DFT results

r2SCAN+rVV10 predicts that CHF3 adsorbed on GaN(0001), with NH2 on three in four of the top Ga atoms and NH3 on the rest (coverage 0.95 per nm², intact) (remark: the slab has an unscreened polarization field) has a shortest adsorbate-surface H···H contact (non-bonded) of 2.22 angstrom, a largest C-F bond length change upon adsorption of 0.007 angstrom and a largest C-H bond length change upon adsorption of 0.001 angstrom.
r2SCAN+rVV10 predicts that HfCp(NMe2)3 adsorbed on θ-TaN(0001), with a full layer of NH in the places of the next N (molecular adsorption, coverage 1.12 nm⁻²) (remark: an idealized termination) has a shortest adsorbate-surface H···H contact (non-bonded) of 2.02 angstrom, a largest Hf-C bond length change upon adsorption of -0.048 angstrom and a largest Hf-N bond length change upon adsorption of 0.022 angstrom.